Calculated properties

amorphous indium gallium zinc oxide with an atomic ratio of In:Ga:Zn = 4:2:3, In atom (bonded to 5 O at 2.09 to 2.18 Å), defect-free, melt-quenched sample 3
functional: LAK on r2SCAN geometries
remark: such values missed their lab check, which had only other elements; a learned potential made the glass
¹¹⁵In NQCC (C_Q): 226 MHz

an O vacancy near the interface of monoclinic HfO2(001) on amorphous SiO2, 2.2 Å into the amorphous SiO2 from interface 1, total charge 0, reaction: Si-Si + H2O → Si-OH + H-Si
functional: HSE06 + transition-state theory with a kT/h prefactor
remark: one path at one site in one model; a route with other bond changes is lower; an end point may not be fully relaxed; not checked against measurements
log₁₀ of the forward reaction rate (s⁻¹) including zero-point energy at 125 °C: -5.5
log₁₀ of the forward reaction rate (s⁻¹) including zero-point energy at 400 °C: 2.3
log10(k_rev/s⁻¹) with zero-point energy correction at 125 °C: -18.3
log10(k_rev/s⁻¹) with zero-point energy correction at 400 °C: -5.3

methylated amorphous SiO2 with 2.8 Si-CH3/nm² and 1.4 OH/nm² (model of SiOCH), reaction O-H* + SiH2I2 → O-SiHI2* + H2, slab cell with a surface area of 1.45 nm²
functional: r2SCAN+rVV10
remark: not checked against measurements; one patch of a glass that a learned potential made; the slab may have a lower form
reaction energy from the separated reactants to the adsorbed products: -1.34 eV
reaction energy from the separated reactants to the separated products: -1.30 eV
E_des of the gaseous product: 0.03 eV

Rh (space group Fm-3m), Ca on Rh's site at the top of the slip by 1/6[11-2] on (111)
functional: RPBE on r2SCAN geometries
remark: not checked against measurements
ΔE_seg (site adjacent to the fault plane, nearest position, negative = segregation favored): -0.276 eV